First-principles data

Formula & Space group & Functional & Remark & Result \\
\hline
Ge$_{3}$In$_{6}$Ni$_{5}$Y$_{7}$ & P$\bar{6}$ & r²SCAN & - & shortest Ni–Ge bond length 2.36 angstrom; shortest Ni–In bond length 2.65 angstrom; shortest Y–Ni bond length 2.86 angstrom; shortest Y–Ge bond length 2.98 angstrom \\
GdHoAg2O4 & P-3m1 & r²SCAN & 4f levels left out & theoretical E$_{g}$ (direct) 2.89 eV \\
ordered Hf$_{2}$Ga$_{0.5}$Al$_{0.5}$ & P4/mcc & r²SCAN & - & Fermi-level density of states g(E$_{F}$) in the presence of SOC 0.89 per eV per atom \\
C$_{12}$H$_{8}$N$_{2}$O$_{4}$S$_{2}$ & C2/c & r2SCAN+rVV10 & - & Bader volume averaged over C sites 10.2 Å^3; Bader volume averaged over H sites 5.8 Å^3; Bader volume averaged over O sites 16.1 Å^3; Bader volume averaged over N sites 7.2 Å^3; Bader volume averaged over S sites 24.3 Å^3 \\
F$_{5}$Mg$_{4}$N & C2/m & r²SCAN & - & electron effective mass 0.48 m_e \\
Rb3AsO3S & P21/m & r2SCAN shifted to the HSE06 gap & - & refractive index for 589 nm light polarised parallel to the b-axis 1.71; n(589 nm) at 48° from c 1.71; index of refraction at 37° to the a-axis for a wavelength of 589 nm 1.81 \\
Ge$_{2}$Rh$_{5}$Si & Pbam & r²SCAN & - & V/N 13.8 Å³ per atom \\
Co$_{2}$SnU$_{2}$ & P4/mbm & r²SCAN & - & ⟨q$_{Bader}$⟩(U) 1.09 e; ⟨q$_{Bader}$⟩(Co) -0.85 e; ⟨q$_{Bader}$⟩(Sn) -0.48 e \\
Br$_{2}$HoI & C2/m & r2SCAN+rVV10 & - & shortest Ho–Br bond length 2.77 angstrom; shortest Ho–I bond length 3.00 angstrom \\
S$_{5}$Th$_{2}$ & Pbcn & r²SCAN & - & n-type DOS effective mass 3.5 m_e; effective density of states in the conduction band at 300 K 1.6e+20 cm^-3; energy separation between the two lowest conduction bands 0.00 eV; hole effective mass 0.47 m_e; m$_{h}$* (DOS) 4.5 m_e; hole effective density of states (Nv) at 300 K 2.4e+20 cm^-3 \\
FeRuSnTi & F$\bar{4}$3m & r²SCAN & - & elastic stiffness C11 314 GPa; elastic stiffness C12 109 GPa; elastic stiffness C44 112 GPa \\
AuIKRb & R3m & r2SCAN+rVV10 & - & shortest K–Au bond length 3.37 angstrom; shortest K–I bond length 3.46 angstrom; shortest Rb–Au bond length 3.48 angstrom \\
C$_{2}$SSnZr$_{4}$ & P$\bar{6}$m2 & r²SCAN & - & occupation n_2p per C atom 3.3; barycentre of the filled part of the C 2p band referenced to the Fermi energy -3.50 eV; occupation n_3p per S atom 4.6; barycentre of the filled part of the S 3p band referenced to the Fermi energy -5.22 eV \\
C$_{18}$H$_{18}$N$_{2}$O$_{8}$ & P$\bar{1}$ & r2SCAN+rVV10 & - & ⟨q$_{Bader}$⟩(C) 0.49 e; ⟨q$_{Bader}$⟩(H) 0.22 e; ⟨q$_{Bader}$⟩(O) -1.25 e; ⟨q$_{Bader}$⟩(N) -1.35 e \\
CrSn$_{3}$V$_{12}$ & Pmmm & r²SCAN & - & occupation n_3d per V atom 4.0; barycentre of the filled part of the V 3d band referenced to the Fermi energy -1.53 eV; occupation n_3d per Cr atom 5.1; barycentre of the filled part of the Cr 3d band referenced to the Fermi energy -1.91 eV; occupation n_5s per Sn atom 1.3; barycentre of the filled part of the Sn 5s band referenced to the Fermi energy -8.63 eV \\
HoOPZn & R$\bar{3}$m & HSE06 & 4f levels left out & theoretical E$_{g}$ (direct) 1.97 eV \\
AuInRh$_{2}$ & P4/mmm & r²SCAN & - & Rh-4d N(E$_{F}$) per eV per Rh atom 1.03; Au-5d N(E$_{F}$) per eV per Au atom 0.34; In-5s N(E$_{F}$) per eV per In atom 0.056; In-5p N(E$_{F}$) per eV per In atom 0.088 \\
ScTe$_{2}$Tl & R$\bar{3}$m & r2SCAN+rVV10 & - & normalized first moment of the occupied Te 5s projected density of states about the VBM -11.72 eV; occupation n_5p per Te atom 4.6; normalized first moment of the occupied Te 5p projected density of states about the VBM -3.20 eV \\
Sc6AgTe2 & P-62m & r²SCAN & - & ρλ product along the least favorable axis 64.9 ×10⁻¹⁶ Ω m²; transport spin polarization 18 % \\
K$_{2}$NpS$_{6}$Zr$_{2}$ & C2/m & r2SCAN+rVV10 & - & Bader volume averaged over K sites 21.2 Å^3; Bader volume averaged over Np sites 20.2 Å^3; Bader volume averaged over Zr sites 13.1 Å^3; Bader volume averaged over S sites 31.2 Å^3 \\
Cu$_{2}$Na$_{2}$Se$_{4}$Zr & C2/m & r²SCAN & - & zz component of the Na electric-field-gradient tensor in its principal axis system 0.35 ×10²¹ V/m²; Na quadrupolar asymmetry parameter η$_{Q}$ 0.93; absolute value of the nuclear quadrupole coupling constant of sodium 0.868 MHz; highest Na NQR frequency 0.493 MHz; zz component of the Cu electric-field-gradient tensor in its principal axis system 1.56 ×10²¹ V/m²; Cu quadrupolar asymmetry parameter η$_{Q}$ 0.43 \\
La2CuZn4Si3 & P-4m2 & r²SCAN & - & D(E$_{F}$) 0.20 per eV per atom \\
Li4PtTiO6 & C2 & r2SCAN shifted to the HSE06 gap & - & lowest photon energy with direct absorption coefficient α$_{dir}$ ≥ 1 μm⁻¹ 4.17 eV; theoretical excess of the optical onset over the energy gap 0.18 eV; lowest photon energy with direct absorption coefficient α$_{dir}$ ≥ 10 μm⁻¹ 4.25 eV; coefficient of direct absorption for 589 nm light 0.00 per μm; ideal solar cell efficiency η (thickness L = 0.5 μm, direct absorption) 0.0 % \\
BiO$_{2}$ & I4$_{1}$/amd & r²SCAN & - & imaginary dielectric function ε$_{2}$ (interband only) at 3 eV 1.4; imaginary dielectric function ε$_{2}$ (interband only) at 5 eV 4.1 \\
I$_{4}$LiMnTl & I$\bar{4}$ & r2SCAN+U+rVV10 & - & largest on-site spin moment (sphere-integrated) 4.56 μB \\
BrCeI$_{2}$ & P2$_{1}$/m & r2SCAN+U & - & saturation magnetic polarisation J$_{s}$ 0.078 T \\
Ba2MgZrSe5 & Cmc21 & r2SCAN+rVV10 shifted to the HSE06 gap & - & theoretical excess of the optical onset over the energy gap 0.40 eV; lowest photon energy with direct absorption coefficient α$_{dir}$ ≥ 10 μm⁻¹ 2.80 eV; coefficient of direct absorption for 589 nm light 1.7 per μm; ideal solar cell efficiency η (thickness L = 0.5 μm, direct absorption) 19.3 % \\
NNbO$_{3}$Sr$_{2}$ & Cmcm & r²SCAN & - & electron effective mass 0.30 m_e \\
BaGeO$_{6}$Po & P$\bar{6}$c2 & r²SCAN & - & electron effective mass 0.64 m_e \\
Ga$_{2}$La$_{6}$NO & Fm$\bar{3}$m & r2SCAN+rVV10 & - & zz component of the N electric-field-gradient tensor in its principal axis system 0.00 ×10²¹ V/m² \\
FeNi$_{2}$Pd$_{6}$ & Fmmm & r²SCAN & - & shear modulus G 71.3 GPa; Young's modulus E 189 GPa; Poisson coefficient 0.33; mass density 10.9 g cm⁻³; hydrostatic bulk modulus 184 GPa; elastic anisotropy (universal index) 0.81 \\
BiSiTe$_{3}$ & P$\bar{3}$1m & r2SCAN shifted to the HSE06 gap + SOC & - & static index of refraction (electronic only) 4.17; high-frequency relative permittivity 17.4; refractive index at a wavelength of 589 nm 4.36; static electronic birefringence 0.538; double refraction for 589 nm light 0.509; lowest photon energy with direct absorption coefficient α$_{dir}$ ≥ 1 μm⁻¹ 0.74 eV \\